Computed values

Within DFT-PBE, Si4Ge3 (space group C2/m) is found to have a computed band gap of 0.00 eV.
LiInIr4O8 (space group F-43m) was studied in DFT (r2SCAN) (remark: doubtful: so small a gap may close between the k-points), where its computed band gap equals 0.03 eV.